Computed values

## C20H32Cl2MnN4O12 [P-1, no. 2]
r2SCAN+rVV10 results
magnetic moment on the manganese atom: 4.25 μ_B

## FeSn3 [Cmce]
DFT-r2SCAN results
magnetic moment on the iron atom: 2.48 μ_B

## Pt2PdCoLa8 [P2/m, no. 10]
DFT-r2SCAN results
magnetic moment on the cobalt atom: 0.22 μ_B

## CoUGe [Pnma, no. 62]
DFT-r2SCAN results
magnetic moment on the uranium atom: 2.02 μ_B
magnetic moment on the cobalt atom: -1.38 μ_B
magnetic moment on the germanium atom: -0.07 μ_B